Calculated properties

formula; symmetry; case; theory; remark; result
wurtzite ZnO; -; pair made of a Cu atom occupying a Zn lattice site and H at an interstitial site, overall spin moment 1 μB when the defect charge is +1, 0 μB when it is 0; HSE06; -; "(0/+) CTL above the VBM 1.73 eV; (0/+) CTL below the CBM 0.81 eV"
Si-I; -; pair made of a substitutional Bi dopant and a substitutional Sb dopant, overall spin moment 1 μB when the defect charge is +1, 0 μB when it is 0; HISS; "it has rearranged away from the named sites; the pair isn't bound at some charges; one vibration describes it poorly; from an extrapolated curve; such barriers missed their lab check, and real ones can be far lower"; "height of the crossing point above the initial-state minimum in the configuration coordinate diagram, electron capture at q = +1 0.00 eV; Marcus barrier for conduction-band electron capture by the +1 charge state 0.01 eV; nonradiative hole capture barrier in the Marcus approximation, charge state 0 before capture 0.37 eV"
Ga-Zn-O in the amorphous phase (Ga:Zn at. ratio 1:1); -; "O atom (bonded to 3 Ga and 1 Zn; to 2 Ga and 1 Zn without the defect; 3.81 Å from the defect) at interstitial H (charge -1; as a hydroxyl; nearest metals Zn at 2.6 Å, Ga at 2.6 Å, Zn at 2.7 Å, Zn at 2.8 Å and Ga at 2.9 Å)"; LAK on r2SCAN geometries; "such values missed their lab check; a learned potential made the glass; metals trap two of the electrons"; oxygen-17 quadrupolar coupling C_Q 1.53 MHz
HF adsorbed on Si-terminated tetragonal WSi2(112) precovered with 16.9 F per nm²; -; 1.24 nm² cell; rev-vdW-DF2; "the surface itself rearranges; the layer has a lower arrangement that the search missed; may include a further rebuilding of the surface"; "Bader net charge Q_ads 0.00 e; ΔΦ (after minus before adsorption) 0.04 eV; maximum harmonic vibrational wavenumber of the adsorbate 3858 cm⁻¹"
Aurivillius-phase SrBi2Ta2O9; Cmc21; B atom occupying a Sr lattice site, under the most favourable growth conditions for the dopant, Δμ_B = -3.26 eV and Δμ_Sr = -5.01 eV relative to the elemental phases; r2SCAN with HSE06 band edges; not checked against measurements; "formation energy (charge +1, Fermi level at VBM) -0.83 eV; defect formation enthalpy with the Fermi energy at midgap 1.05 eV"
otherwise Cl-passivated Ge(001)-2×1 surface; -; "reaction C2H4(g) → C2H4* (addition to dangling bonds; one C atom bonds to each site) at the two atoms of one dimer (bare Ge and bare Ge), surface cell area 2.56 nm²"; HSE06-D3(BJ)//r2SCAN+rVV10; r2SCAN+rVV10 missed its lab check on barriers; "Ea from the adsorbed state 0.35 eV; transition-state energy relative to the separated reactants -0.77 eV; energy barrier of the reverse step 1.02 eV"
In-Ga-O in the amorphous phase (In:Ga at. ratio 3:1); -; "12 O atoms (those within 4 Å of the defect) at an O vacancy (charge 0; the missing O was bonded to 2 In and 1 Ga; nearest metals In at 1.6 Å, Ga at 1.6 Å, In at 2.3 Å, In at 3.2 Å and Ga at 3.5 Å)"; r2SCAN; "not checked against measurements; a learned potential made the glass"; average initial-state O 1s BE shift vs. the same atoms in the defect-free cell 0.04 eV
grain boundary diffusion of Ti along the Σ5 (210)[001] symmetric tilt grain boundary in fcc Ir; -; -; r2SCAN; this method missed its lab check; "Ti–V pair migration energy along [001] (Ir sites) 1.69 eV; Ti–V pair migration energy along [1-20] (Ir sites) 1.88 eV; Ti interstitial(cy) migration barrier along [001] 1.53 eV; Ti interstitial(cy) migration barrier along [1-20] 1.89 eV"
Hf0.5Zr0.5O2:Mg,Ta (3.12 and 6.25 cat%, respectively) in the monoclinic P21/c phase; -; relaxed lattice parameters and positions (zero stress), one Zr15Hf14Ta2MgO64 SQS, no configurational averaging; r2SCAN+rVV10; not checked against measurements; "smallest of the three pseudocubic lattice parameters 5.094 Å; pseudocubic lattice parameter bpc, with apc ≤ bpc ≤ cpc 5.193 Å; long-axis lattice parameter of the pseudocubic cell 5.267 Å"
baddeleyite (ZrO2); -; pair made of a Ga atom occupying a Zr lattice site and a La atom occupying a Zr lattice site, charge -1, spin 1/2, about C1 symmetry, nucleus: O with 1 Ga at 1.93 Å, 1 O at 2.12 Å, 1 Zr at 2.13 Å and 1 La at 2.48 Å, 2.12 Å from the atom with the most spin; PBEsol on HSE06 geometries; "this charge is never the stable one; the sign means little, as η is near 1"; ¹⁷O quadrupolar coupling constant CQ 6.13 MHz
Si2N2O; Cmc21; pair made of a N-on-O antisite and a N-on-O antisite, q = -1, S = 1/2, approximate Cs symmetry; PBEsol on HSE06 geometries; this charge is never the stable one; "spin population summed over all N atoms 0.96 electrons; spin population summed over all O atoms 0.02 electrons; spin population summed over all Si atoms 0.02 electrons"
diffusion of Mg along the Σ11 (113)[1-10] symmetric tilt GB in fcc Rh; -; -; r2SCAN; this method missed its lab check; "relative energy of substitutional Mg, referenced to the most stable Mg state there 0.00 eV; ΔE(Mg_Rh–V_Rh) vs. the lowest-energy Mg configuration there 1.09 eV"
gaseous P(NH2); -; name: amidophosphorus; binary-encounter-Bethe (BEB) theory on G0W0 levels//ωB97X-D3(BJ); "not checked against measurements; a ground state's spin is unsure"; "Maxwellian-averaged ionization rate coefficient at an electron temperature of 2 eV 4.8e-16 m³/s; Maxwellian-averaged ionization rate coefficient at an electron temperature of 3 eV 2.8e-15 m³/s; Maxwellian-averaged ionization rate coefficient at an electron temperature of 5 eV 1.4e-14 m³/s; Maxwellian-averaged ionization rate coefficient at an electron temperature of 10 eV 5.8e-14 m³/s"
monoclinic HfO2; P21/c; Ba on Hf's site next to C on O's site, charge +2, on the O site with 3 Hf at 2.04 to 2.14 Å, atom: Hf with 6 O at 2.06 to 2.22 Å and 1 C at 2.39 Å, 2.3 Å from the defect; PBEsol ΔSCF on r2SCAN geometries; "such values missed their lab check, which had only other elements; the frozen core may make Hf's shifts 10 to 20% too large"; Hf 4f core-level binding energy shift from the defect-free crystal 0.37 eV
perovskite cell of 8 BaTiO3 units with 1 of its titanium atoms replaced by carbon; -; fully relaxed, R3m, pseudocubic setting, a ≤ b ≤ c; PBEsol; "the same calculation in PBEsol on the r2SCAN+rVV10 structure missed its lab check; functionals give different forms of the perovskite cell"; "optical relative permittivity parallel to a 5.40; electronic dielectric constant ε∞ along b 5.40; cc component of the high-frequency dielectric tensor ε∞ 5.40"
w-AlN; -; pair made of a Hf atom occupying an Al lattice site and H at an interstitial site, charge +1, spin 1/2, about Cs symmetry, nucleus: Hf with 5 N at 2.03 to 2.92 Å and 1 H at 2.08 Å, part of the defect, 2.08 Å from the atom with the most spin; HSE06; this charge is never the stable one; "local spin population from Voronoi analysis 0.017 electrons; s-orbital spin population in the atom's PAW sphere -0.001 electrons; integrated p spin density inside the atomic PAW sphere 0.006 electrons; integrated d spin density inside the atomic PAW sphere 0.014 electrons"
2H-MoSe2; P63/mmc; Ag atom occupying a Mo lattice site; r2SCAN+rVV10 with HSE06 band edges; a charge may not be stable; "ZPL energy for hole capture by the -2 charge state 1.10 eV; reorganisation energy λ for hole capture by a centre of charge -2 0.10 eV; mean phonon energy Eph for capture of a hole by the -2 charge state 21 meV; lower bound to the Huang-Rhys S factor for hole capture at a centre in charge state -2 4.9; classical barrier for nonradiative hole capture in charge state -2 2.40 eV; FWHM at 300 K of the luminescence from hole capture by a centre of charge -2 0.18 eV"
dissociation of adsorbed SiH4 into adsorbed SiH3 and H on the Cl-covered, Si-terminated Mo3Si(110) surface (8.9 Cl nm⁻²); -; 1.35 nm² surface supercell; rev-vdW-DF2; "this method missed its lab check on clean surfaces' barriers; the layer rearranges into a higher form than its reference, and a lower one may exist; it binds differently on the clean surface"; transition-state destabilisation relative to the clean surface, both energies referenced to the gas (positive = less stable) 2.10 eV
gas-phase dissociative electron attachment e⁻ + BMe2(NiPr2) → BMe(NiPr2)⁻ + CH3; -; -; PBE0-D3(BJ)//ωB97X-D3(BJ); not checked against measurements; thermochemical threshold at 0 K 4.32 eV
C; Fd-3m; Na on C's site, charge -1, spin 1, about C2v symmetry, nucleus: C with 4 C at 1.52 to 1.55 Å, 2.24 Å from the atom with the most spin, mean of 2 alike; PBEsol on HSE06 geometries; not a gapped ground state in this method; "¹³C isotropic hyperfine parameter a_iso 15.4 MHz; dipolar part of the ¹³C hyperfine interaction, (A∥ − A_iso)/2 1.86 MHz; local spin population from Voronoi analysis 0.031 electrons"
amorphous Ta2O5 between TiN(001) electrodes with 5.2 more O per nm²; -; "Ti atom (bonded to 5 N at 1.93 to 2.13 Å; 2.2 Å from the defect's centre; in the electrode's outer plane) at an O vacancy (1.9 Å into the amorphous Ta2O5 from the electrode's outer plane) in a stack"; LAK ΔSCF on r2SCAN geometries; "atoms' shifts narrowly missed their lab check; one small model of the interface; a lower structure may be missing"; "Ti 2p3/2 BE (vs. EF, calibrated to one measured line) 455.51 eV; Ti 2p BE shift vs. the mean BE inside the defect-free electrode 0.59 eV"
a-In–Ga–Zn–O with cation ratio In:Ga:Zn = 1:1:2; -; "O atom (bonded to 1 In, 1 Ga and 1 Zn; 3.61 Å from the defect) at an O vacancy (charge 0; the missing O was bonded to 2 Ga and 1 Zn; nearest metals Zn at 1.5 Å, Ga at 1.8 Å, Ga at 2.1 Å, Zn at 3.1 Å and Zn at 3.3 Å)"; r2SCAN; "such values missed their lab check; a learned potential made the glass; includes a lasting rearrangement of the glass"; "oxygen-17 quadrupolar coupling C_Q -3.77 MHz; asymmetry parameter η of the electric field gradient tensor 0.87"
hydroxyl-covered anatase TiO2(001) with a terminal OH density of 4.7 × 10¹⁴ cm⁻²; -; "C atom (bonded to 3 H and N; 5.4 Å above the adsorbate-free surface's top heavy atom; one of 4 alike) of intact adsorbed HfCp(NMe2)3, adsorption density 0.78 nm⁻²"; r2SCAN ΔSCF on r2SCAN+rVV10 geometries; "not checked against measurements; the real surface's full reconstruction is left out; at best metastable, as a reacted form is lower"; "ΔEB(C 1s) relative to C bound to one N and 3 H in gaseous (C5H5)Hf[N(CH3)2]3 0.49 eV; initial-state term of the carbon 1s core-level shift (CLS), taking carbon bonded to 3 H and N in an isolated (C₅H₅)Hf[N(CH₃)₂]₃ molecule as zero 1.28 eV; final-state contribution to the C 1s core-level shift relative to C bonded to 3 H and N in gas-phase HfCp(NMe2)3 -0.79 eV"
SiH2Cl2* → SiH2Cl* + Cl* on NbSi2(10-12), Si-terminated, 7.8 CH3 nm⁻² precoverage; -; 1.53 nm² surface supercell; rev-vdW-DF2; "this method missed its lab check on clean surfaces' barriers; the surface itself rearranges; the layer rearranges into a higher form than its reference, and a lower one may exist; may include a further rebuilding of the surface"; Ea,rev (from separately adsorbed products) 1.33 eV
beta-Ga2O3; C2/m; Al on Ga's site next to Mg on Ga's site, in its lowest form at each charge; DD-r2SCAN; not checked against measurements; "(−/0) CTL above the VBM 1.60 eV; dε(0/-1)/dP, referenced to the VBM -6 meV/GPa; pressure coefficient of the energy separation from the (0/-1) level up to the CBM 51 meV/GPa"
rutile SnO2; P42/mnm; Sc on Sn's site, charge +1, spin 1, about C2v symmetry, nucleus: O with 2 Sn at 2.06 Å and 1 Sc at 2.08 Å, 2.9 Å from the atom with the most spin, mean of 2 alike; r2SCAN on HSE06 geometries; in a test radical the isotropic part was over 25% off the all-electron value; "¹⁷O isotropic hyperfine coupling constant -4.99 MHz; ¹⁷O dipolar hyperfine coupling T (A∥ = a_iso + 2T) -4.16 MHz"
a Si dangling bond (backed by two Si and one O) near the interface of HfSiO4 on Si(001); -; 0.7 Å into the Si from interface 1, the upper (001) face of Si against HfSiO4, total charge +1, reaction: Si-H → bare Si + H in a nearby bond; r2SCAN + harmonic transition-state theory; "one path at one site in one model; only H's modes are counted; no tunnelling; the same calculation in HSE06 missed its lab check"; "reverse-rate isotope ratio, H over D, at T = 125 °C 1.9; reverse-rate isotope ratio, H over D, at T = 400 °C 1.6"
thermal ALD of CuAl2 on Al/Cu-terminated θ-CuAl2(101) from Cu(P(CH3)3)Cp, then Al(CH3)2Cl, then H2; -; doses: 10 Pa for 2 s then 100 Pa for 10 s then 100 Pa for 10 s, with 5 s purges; a mean-field microkinetic model on optB88-vdW//rev-vdW-DF2 (worse than guessing on published processes); "this model missed its lab check; the precursor already loosens a ligand as it lands; the model has no sink for the precursor's carbon, so any that stays limits growth; saturation is unsure, as dense layers rebuild the surface; no growth of CuAl2, with solid C favoured; that may be false, as this functional puts deposition too far uphill"; "net per-cycle Al growth at 100 °C 0.00 atoms/nm²; net per-cycle Cu growth at 100 °C 0.069 atoms/nm²"
TS(Rh(CH2CHCH2)(CO)2 + SiH4 → RhH(CH2CHCH2)(SiH3)(CO)2, gas-phase oxidative addition); -; S = 0 pathway; ωB97X-D3(BJ); -; "absolute frequency of the imaginary mode 78 cm⁻¹; Hirshfeld fragment charge (first reactant) 0.11 e"
GaN(0001) with F:Ga(top) = 3:4; -; ligand transfer F* + SiCl4 → Cl* + SiFCl3, which hands Cl to a top Ga atom (originally bonded to 3 N and 3 F), surface unit cell of 1.40 nm²; RPBE//r2SCAN+rVV10; "not checked against measurements; other bonds change too; the polar slab has an unscreened field"; "E_rxn, isolated reactants to isolated products -0.48 eV; energy change from the separated reactants to the products as adsorbed, desorption not included -0.05 eV; reaction energy of the product desorption step -0.43 eV"
β-Si3N4(0001) terminated with 6.0 NH2 and 6.0 NH groups per nm²; -; reaction N-H* + NiCp2 → N-Ni(C5H5)* + CpH (first ligand exchange), surface cell area 1.50 nm²; r2SCAN+rVV10; a second program differs on some of this step's energies; change in zero-point energy from the separated reactants to the separated products -0.06 eV
sapphire (Al2O3); -; pair made of an Y atom occupying an Al lattice site and an Y atom occupying an Al lattice site, minimum-energy configuration at every charge state; r2SCAN; not checked against measurements; "ΔV_rel (q = -1, EF = EV) 29.1 Å³; V_rel (q = -1, EF = CBM) 21.1 Å³"